First-principles data

Crystal  System  Functional  Remark  Enthalpy change from the free reactants at 298 K [kJ mol⁻¹]
entrance-channel complex of the gas-phase WCl5 + c-(NHSiH2NHSiH2) → W(NHSiH2NHSiH2Cl)Cl4 reaction  doublet; second reactant: a molecular model of a silazane ring of two Si; surface modeled: silicon nitride  PBE0-D3(BJ)//ωB97X-D3(BJ)  not checked against measurements; a structure keeps a stray imaginary mode; strong spin-orbit coupling is left out  -104.6
reactant complex of the gas-phase reaction Mo(cyclo[CH2CHCHCHCHCHCH])(CO)2 + cyclo[NHSiH2NHSiH2] → MoH(cyclo[CH2CHCHCHCHCHCH])(cyclo[NSiH2NHSiH2])(CO)2  singlet; second reactant: a molecular model of a silazane ring of two Si; surface modeled: silicon nitride  PW6B95-D3(BJ)//ωB97X-D3(BJ)  not checked against measurements; a structure keeps a stray imaginary mode  -118.0
intermediate local minimum on the PES of the gas-phase insertion CrO2Cl2 + SiH2 → CrO2(SiH2Cl)Cl  singlet, with both the old and the new bonds  r2SCAN-D4//ωB97X-D3(BJ)  not checked against measurements  -115.6
product complex of the gas-phase reaction Si(CH3)2(N(CH3)2)2 + Si(OH)2(OSiH3)2 → Si(CH3)2(N(CH3)2)(OSi(OH)(OSiH3)2) + HN(CH3)2  singlet; second reactant: a molecular model of a geminal silanol; surface modeled: silica  ωB97M-V//ωB97X-D3(BJ)  not checked against measurements  -125.8